Computed values

Calculations on O on N's site in a stack of amorphous HfO2 and amorphous SiO2 between TiN(001) electrodes with 1.7 more O per nm² (in the electrode's outer plane at interface 1 (with the amorphous HfO2), at a site bonded to 5 Ti, 8.6×10¹³ per cm²) with HSE06 (remark: one site in one model; not checked against measurements) yield a formation energy with E_F at the electrode Fermi level, relative to O₂ and N₂ molecules of -2.26 eV.
Calculations on interstitial H in a stack of amorphous HfO2 between W(110) electrodes with 6.2 more O per nm² (7.9 Å from the electrode's outer plane at interface 1, in the amorphous HfO2, 8.8×10¹³ per cm²) with r2SCAN (remark: one site in one model; includes a wider rearrangement of the stack; only one void was searched; not checked against measurements) yield a formation energy with the electron reservoir at the electrode Fermi level and H₂ molecules as the atomic reservoir of -0.69 eV.
With r2SCAN, we obtain for an O vacancy in an Mo(110)–m-HfO₂(010)–Mo(110) sandwich containing 5.6 surplus O atoms per nm² (9.4 Å from the electrode's outer plane at interface 1, in the monoclinic HfO2, at a site bonded to 4 Hf, 9.4×10¹³ per cm²) (remark: one site in one model; not checked against measurements) a formation energy with the electron reservoir at the electrode Fermi level and O₂ molecules as the atomic reservoir of 6.76 eV, a scavenging energy for moving this site's O to an interstitial site inside the electrode (negative = favourable) of 5.91 eV and an energy change on moving this site's O atom to the closer interface (negative if energetically favorable) of 2.86 eV.
With PBEsol, we obtain for interstitial O atom in a symmetric Pt(111)/amorphous Al₂O₃/Pt(111) structure (3.9 Å inside the electrode from interface 1, 9.9×10¹³ per cm²) (remark: one site in one model; includes a wider rearrangement of the stack; not checked against measurements) a formation energy with the electron reservoir at the electrode Fermi level and O₂ molecules as the atomic reservoir of 1.06 eV.
With LAK, we obtain for F on O's site in a stack of amorphous HfO₂ between TiN(001) electrodes (8.5 Å from the electrode's outer plane at interface 1, in the amorphous HfO2, at a site bonded to 3 Hf, 8.6×10¹³ per cm²) (remark: one site in one model; not checked against measurements) a formation energy with E_F at the electrode Fermi level, relative to F₂ and O₂ molecules of 0.60 eV.
Calculations on interstitial O in a stack of monoclinic HfO₂(010) sandwiched between Pt(111) electrodes (1.9 Å from the electrode's outer plane at interface 2, 9.4×10¹³ per cm²) with HSE06 (remark: one site in one model; run without spin; not checked against measurements) yield a formation energy with the electron reservoir at the electrode Fermi level and O₂ molecules as the atomic reservoir of -2.40 eV.
With LAK, we obtain for O vacancy in amorphous ZrO₂ stack with TiN(001) electrodes and 5.2 extra O per nm² (5.9 Å from the electrode's outer plane at interface 2, in the amorphous ZrO2, at a site bonded to 4 Zr, 8.6×10¹³ per cm²) (remark: one site in one model; includes a wider rearrangement of the stack; a lone defect's would differ; not checked against measurements) a formation energy with the electron reservoir at the electrode Fermi level and O₂ molecules as the atomic reservoir of 3.45 eV, a scavenging reaction energy, this site's O to an inner N site of the electrode with the N pushed interface-ward or into the interface, negative if favorable of 3.49 eV, a ΔE(O at this site + existing V_N in electrode → O on the N site), negative if downhill of -1.17 eV and an energy change on moving this site's O atom to the closer interface (negative if energetically favorable) of 1.70 eV.
With HSE06, we obtain for interstitial O in a stack of amorphous Al2O3 between TiN(001) electrodes with 5.2 more O per nm² (1.7 Å from the electrode's outer plane at interface 1, 8.6×10¹³ per cm²) (remark: one site in one model; the defect moves or rebonds away from this site; includes another atom's leaving its site; includes a wider rearrangement of the stack; not checked against measurements) a formation energy with the electron reservoir at the electrode Fermi level and O₂ molecules as the atomic reservoir of -2.01 eV.
With PBEsol, we obtain for the F_O substitutional defect in an Pt(111)/amorphous SiO₂/Pt(111) metal-insulator-metal stack (2.2 Å from the electrode's outer plane at interface 1, at a site bonded to 2 Pt + 1 Si, 9.9×10¹³ per cm²) (remark: one site in one model; includes a wider rearrangement of the stack; not checked against measurements) a formation energy with E_F at the electrode Fermi level, relative to F₂ and O₂ molecules of -1.24 eV.
With r2SCAN, we obtain for a Mo vacancy in a stack of amorphous Al2O3 between Mo(110) electrodes (in the electrode's outer plane at interface 1, at a site bonded to 3 Al + 10 Mo, 8.9×10¹³ per cm²) (remark: one site in one model; the defect moves or rebonds away from this site; includes a wider rearrangement of the stack; not checked against measurements) a formation energy at the electrode's Fermi level (against bcc Mo) of 0.91 eV.
With HSE06, we obtain for interstitial H in a stack of orthorhombic Hf0.5Zr0.5O2 between TiN(111) electrodes (1.8 Å from the electrode's outer plane at interface 2, 6.3×10¹³ per cm²) (remark: one site in one model; run without spin; not checked against measurements) a formation energy with the electron reservoir at the electrode Fermi level and H₂ molecules as the atomic reservoir of -0.78 eV.
With LAK, we obtain for interstitial O atom in a symmetric Ru(0001)/amorphous HfO₂/Ru(0001) structure (7.5 Å from the electrode's outer plane at interface 1, in the amorphous HfO2, 10.5×10¹³ per cm²) (remark: one site in one model; includes another atom's leaving its site; includes a wider rearrangement of the stack; a lone defect's would differ; far spins add noise; only one void was searched; not checked against measurements) a formation energy with the electron reservoir at the electrode Fermi level and O₂ molecules as the atomic reservoir of -3.48 eV.